r²SCAN on r²SCAN+rVV10 geometries predicts that a substrate-free ZrO$_{2}$ film 6 cation layers thick, cut parallel to the (001) plane of the monoclinic P21/c crystal (2×1 cell, bare faces, 1 barium in place of zirconium and 1 oxygen vacancy per 54 Å² cell, dopants in the first cation layer from the surface) (remark: the same calculation in r2SCAN+rVV10 missed its lab check; the doped film is only metastable with the dopants in the middle) has a segregation energy from the film's middle (negative if favorable) of -2.908 eV per Ba.